Calculated properties

According to RPBE, cubic ZrN (Fm$\bar{3}$m, cubic) (in tension along [110], other stresses relaxed) (remark: the same calculation in r2SCAN missed its lab check; in r2SCAN an instability sets in before the peak) has an ideal tensile strength σ$_{ideal}$ at the first Cauchy stress maximum of 40.5 GPa.
According to r²SCAN, an ordered alloy with C on 1 of 8 N sites in TiN (Fm-3m) (neutral Ti8N7C cell of symmetry Fm-3m, in tension along [100], other stresses relaxed) (remark: not checked against measurements; earlier instabilities weren't tested; the pure host has one before its peak) has an ideal tensile strength σ$_{ideal}$ at the first Cauchy stress maximum of 31.6 GPa and a critical engineering strain ε$_{c}$ at peak tensile stress of 15 %.
According to PBEsol, Ni (Fm-3m) (in tension along [211], other stresses relaxed) (remark: this method missed its lab check; in PBEsol an instability sets in before the peak) has an ideal tensile strength σ$_{ideal}$ at the first Cauchy stress maximum of 26.2 GPa and a normalised ideal strength σ$_{id}$/E of 0.088.
At the RPBE level, tetragonal NbAl$_{3}$ (I4/mmm, tetragonal) (D022 structure, under a constant hydrostatic pressure of 8 GPa, in tension along [001], other stresses relaxed, stress and strain counted from the hydrostatic state) (remark: not checked against measurements; in r2SCAN an instability sets in before the peak) shows an ideal tensile strength σ$_{ideal}$ at the first Cauchy stress maximum of 36.9 GPa and a critical engineering strain ε$_{c}$ at peak tensile stress of 27.5 %.
At the RPBE level, an ordered alloy with Nb on 1 of 16 Cu sites in Cu (Fm-3m) (neutral Cu15Nb cell of symmetry Im-3m, in tension along [110], other stresses relaxed) (remark: not checked against measurements; earlier instabilities weren't tested) shows an ideal tensile strength σ$_{ideal}$ at the first Cauchy stress maximum of 3.67 GPa, a critical engineering strain ε$_{c}$ at peak tensile stress of 6.8 % and a relative change in theoretical tensile strength σ$_{th}$ vs. the pure host of -17.2 %.
At the RPBE level, HfC (Fm-3m) (in tension along [111], other stresses relaxed) (remark: the same calculation in r2SCAN missed its lab check; in r2SCAN an instability sets in before the peak) shows an ideal tensile strength σ$_{ideal}$ at the first Cauchy stress maximum of 76.7 GPa.
According to RPBE, a perfect crystal of fluorite NiSi2 (pulled normal to (113) at 0 K with the lateral lattice held and no shear, in its smallest cell, which allows no slip) (remark: not checked against measurements) has a theoretical tensile strength (peak normal stress) of 21.0 GPa.
At the PBEsol level, AlAs (F-43m) (in tension along [221], other stresses relaxed) (remark: the same calculation in r2SCAN missed its lab check) shows an ideal tensile strength σ$_{ideal}$ at the first Cauchy stress maximum of 14.2 GPa.
According to PBEsol, tetragonal TiAl (P4/mmm, tetragonal) (L10 structure, in tension along [100], other stresses relaxed) (remark: the same calculation in r2SCAN missed its lab check; in r2SCAN an instability sets in before the peak) has an ideal tensile strength σ$_{ideal}$ at the first Cauchy stress maximum of 18.0 GPa.
At the PBEsol level, cubic RuSi (Pm$\bar{3}$m, cubic) (under a constant hydrostatic tension of 2 GPa, in tension along [111], other stresses relaxed, stress and strain counted from the hydrostatic state) (remark: not checked against measurements; in r2SCAN an instability sets in before the peak) shows an ideal tensile strength σ$_{ideal}$ at the first Cauchy stress maximum of 21.0 GPa and a critical engineering strain ε$_{c}$ at peak tensile stress of 27.5 %.
At the PBEsol level, orthorhombic PdSi (Pnma, orthorhombic) (MnP-type structure, axes b < a < c, in tension along [001], other stresses relaxed) (remark: the same calculation in r2SCAN missed its lab check) shows an ideal tensile strength σ$_{ideal}$ at the first Cauchy stress maximum of 11.6 GPa.
According to rev-vdW-DF2, SnO (P4/nmm) (litharge structure, in tension along [001], other stresses relaxed) (remark: the same calculation in r2SCAN+rVV10 missed its lab check) has an ideal tensile strength σ$_{ideal}$ at the first Cauchy stress maximum of 1.67 GPa.